Calculated properties

We ran RPBE//rev-vdW-DF2 on the reaction cyclo[C(C(C)(CH))CHCHC(CH2)CHCH]* → cyclo[C(C(C)2)CHCHC(CH2)CHCH]* + H* on Ru(0001) and found that its activation barrier relative to the adsorbed reactant is 0.51 eV.
When COOH(ads) → CO₂(ads) + H(ads) on the Mo(321) surface is calculated with rev-vdW-DF2 (remark: this method missed its lab check), the activation barrier relative to the adsorbed reactant is 0.57 eV.